freestanding anatase (I41/amd) TiO2 (112) slab with 8 cation layers, clean surface by PBEsol on r²SCAN+rVV10 geometries (remark: not checked against measurements; these methods wrongly put other TiO2 phases below rutile) => energy difference ΔE relative to the bulk tetragonal rutile (P42/mnm) phase 136.5 meV per cation, parent-crystal energy referenced to the bulk P42/mnm rutile phase -63.4 meV per cation